optB86b-vdW predicts that orthorhombic CoH3Zr in Cmcm has a magnetic moment per atom of 0.12 Bohr magnetons per atom. MS2 predicts that orthorhombic Cr2NaO4 in Imma (remark: not the ground state) has a magnetic moment per atom of 0.00 Bohr magnetons per atom.